Computed values

Task: estimate the r2SCAN+rVV10 result for the reaction GeH4(g) + Cl* → GeH3* + HCl(g) (exchange with a surface group; the two bonds swap partners) at a surface Si atom on Cl-terminated Si(001)-(2×1) (2.36 nm² supercell) (remark: not checked against measurements).
Answer: ΔE‡ (from the adsorbed state) 1.84 eV, ETS relative to separated reactants 1.71 eV and energy barrier of the reverse surface reaction, from adsorbed products 1.11 eV

Task: estimate the r2SCAN-D4//PBE0-D3(BJ) result for the gas-phase reaction Zr(GeH3)Cl3 → ZrCl3 + GeH3 (remark: not checked against measurements).
Answer: bond dissociation enthalpy at 298 K 219.8 kJ/mol

Task: estimate the r2SCAN with HSE06 band edges result for a Sr substitutional on Si in sinoite (Si2ON2) (dopant-favourable growth limit, (Δμ_Sr, Δμ_Si) = (-3.13, -1.6) eV with respect to the elements) (remark: not converged with the cell's size; an unsure finite-size correction; not checked against measurements).
Answer: E_f(q = +4, EF = E_VBM) 7.28 eV

Task: estimate the DFT-r2SCAN result for an O atom (bonded to 2 In and 2 Ga at 2.09 to 2.25 Å) in amorphous phase of In-Ga-Zn-O with 2:2:1 cation stoichiometry (defect-free quenched configuration #7) (remark: such values missed their lab check; a learned potential made the glass).
Answer: electric quadrupole coupling constant C_Q of the O-17 nucleus 3.02 MHz and EFG tensor asymmetry 0.21